First-principles data

1. ordered InP0.5Sb0.5 in Pm, monoclinic, neutral antimony vacancy (site 2 of 3), relative to the pure elements, supercell of 24 atoms: HSE06 (remark: doubtful: it includes the strain energy of another functional's geometry) E_f 2.78 eV
2. ilmenite-type NbLiO3, lithium-site boron, x_B = 12.5%: r2SCAN+D3(BJ) calculated largest gap near EF 3.848 eV, calculated occupied-unoccupied gap 0.215 eV [expt.: undoped NbLiO3 (R3c): optical gap = 3.8 eV (single crystal, onset of fundamental absorption, approximate)]
3. SnRh6W in P4/mmm, tetragonal, tungsten-site titanium, substituted fraction x = 1/4: HSE06 density of states within about 0.4 eV of the Fermi energy 0.413 states/eV per atom
4. Mn4GeS8, (001) film, about 14 Å thick (on the ordered crystal's own axes), with Se for the outermost S: PBEsol density of states within about 0.2 eV of the Fermi energy 0.449 states/eV per atom, DOS spin polarization near EF 53.17 %, largest single-site spin moment (m_max) 1.216 μ_B
5. 16H polytype of CdI2 in P6_3mc, hexagonal, two-dimensional structure, 1-layer: LDA conduction band minimum below the vacuum level 4.01 eV
6. ZrAuCu in P-6m2, (11-20) surface, 11.2 Å film: HISS calculated band-gap energy 0.00 eV
7. ScSiSe3 in R-3, rhombohedral, two-dimensional structure, 4-layer slab: HSE12 VBM depth below vacuum 6.89 eV
8. HfLa2MgO6, (11-20)-oriented slab, ≈11-Å-thick layer: SG4 VBM depth below vacuum 5.68 eV
9. SnVNb14 in P4/mmm, tetragonal, neutral niobium vacancy (site 2 of 5), relative to the pure elements, supercell of 32 atoms: r2SCAN E_f 2.30 eV
10. Ta2Bi4O11 in P-1, triclinic, tantalum-site hafnium (site 1 of 2), substituted fraction x = 1/4: PBEsol (remark: doubtful: the cell isn't fully relaxed) total spin magnetic moment of the cell 1 μ_B, largest single-site spin moment (m_max) 0.158 μ_B
11. CoCr2B2 in P4/mbm, tetragonal, (101) facet, 5.2 Å thin film: PBEsol (remark: doubtful) work function φ 4.43 eV
12. GaRu4Nb3 in R-3m, rhombohedral: r2SCAN unit-cell parameter a 4.385 Å, c 21.84 Å